Computed values

According to a learned potential, harmonic, on a structure that the potential relaxed and DFT didn't, Ba4CaGe2Bi (I4/mcm) has a lowest optical phonon at Γ (negative if imaginary) by a learned potential of 40 cm⁻¹, a highest phonon at Γ without the LO shift by a learned potential of 164 cm⁻¹, a lowest phonon among the waves that double the cell (negative if imaginary) by a learned potential of -26 cm⁻¹, a most imaginary phonon (negative, or 0 if there is none) by a learned potential of -26 cm⁻¹ and a top of the phonon spectrum by a learned potential of 167 cm⁻¹.